Simulation summary

Compound & Space group & System & Method & Remark & Result \\
\hline
B2 PtAl & - & (110) face, d_slab = 6.6 Å & MEAM (force field) & - & surface energy 1.87 J/m2 \\
sodium lithium carbide (Na5LiC6) & Imm2 & (010) face, d_slab = 18.2 Å & WC & - & electron affinity 1.19 eV \\
GeS (germanium monosulfide) & R3m & Ge_S[0], simulation box of 32 atoms & DFT (PBEsol) & - & mean outward shift of the defect site's first shell of neighbours -0.045 Å; largest shift of a host atom 0.093 Å \\
In4TeSeS2 & Cm & 2D form, thickness of 2 layers & PET-MAD-S 1.6+D3(BJ) (machine-learned potential) & - & cleavage energy 0.29 J/m2 \\
HgZn3S2Se2 & P1 & - & HSE06@PBE & - & calculated band gap 1.67 eV \\
TiCuAl4 intermetallic & Amm2 & - & DFT (PBE) & - & formation energy -0.27 eV/atom \\
AgCuAl2 & P-6m2 & - & SevenNet-0 (machine-learned potential) & without LO-TO splitting & highest zone-center phonon 286 cm-1 \\
titanium niobium indium carbide (TiNbInC) & P-6m2 & (11-20) face, d_slab = 7.9 Å & DFT (PBEsol) & - & work function 3.67 eV \\
NiO8ICl & R3 & 2D form, thickness of 2 layers & r2SCAN+rVV10 & - & calculated band gap 1.81 eV \\
InAlPAs & R3m & (11-20) face, d_slab = 10.3 Å & DFT (PBEsol) & - & electron affinity 4.32 eV \\
C (carbon) & Ia-3 & Ga_C, 1 out of 32 & DFT (PBEsol) & - & lattice constant a 4.535 Å; mean distance from the doped site to its 4 nearest neighbours 1.869 Å; change in volume per atom 5.644 % \\
NiCo2SiGe & P3m1 & (11-20) surface, 3.8 Å film & DFT (PBEsol) & - & density of states within about 0.2 eV of the Fermi level 1.047 states/eV per atom \\
NbSiC2 & P3m1 & Ta substituting for Nb (site 2 of 2), 1 in 8 & r2SCAN+D3(BJ)-ATM & - & density of states within about 0.4 eV of the Fermi level 0.242 states/eV per atom \\
B2Al3P4As & R3m & Si_P (site 2 of 4), 1 out of 16 & DFT (PBEsol) & - & substitution energy 0.63 eV \\
ordered Sn0.125Si0.375Ge0.5 & P-43m & V_Ge[0], 32-atom simulation cell, with respect to the elemental phases & DFT-LDA & - & formation energy 2.13 eV \\
chalcopyrite copper gallium sulfide & - & (110) face, d_slab = 5.6 Å & DFT (r2SCAN) & - & mean distance to the nearest neighbour 2.228 Å; distance between the film's outermost nuclei 4.326 Å \\
FeNi2 intermetallic & I4/mmm & (110) face, d_slab = 8.9 Å & AM05 & - & work function 4.38 eV \\
cadmoselite (cadmium selenide) & - & (10-10) face, d_slab = 7.5 Å & optB88-vdW & doubtful: it includes the strain energy of another functional's geometry & surface energy 0.38 J/m2 \\
Hf2MnCo intermetallic & P4/mmm & (110) face, d_slab = 4.4 Å & PET-MAD-S 1.6 (machine-learned potential) & - & surface energy 2.38 J/m2 \\
HfZr & - & (11-20) film, about 8 Å thick, with Al for the outermost Hf & DFT-LDA & - & density of states within about 0.2 eV of the Fermi level 1.302 states/eV per atom \\
PbFCl-type zirconium oxysulfide & - & - & DFT (PBE) & doubtful: it includes the strain energy of another functional's geometry & formation energy -2.49 eV/atom \\
CdHgZn2S4 & P3m1 & (11-20) surface, 6.0 Å film & DFT (PBE) & - & electron affinity 4.18 eV \\
rock-salt MgS & Fm-3m & (001) surface, 12.9 Å film & MS2 & - & electron affinity 2.40 eV \\
molybdenum chromium nitride (Mo3CrN4) & P-6m2 & (11-20) face, d_slab = 4.2 Å & PET-OMat-S (machine-learned potential) & - & surface energy 2.13 J/m2 \\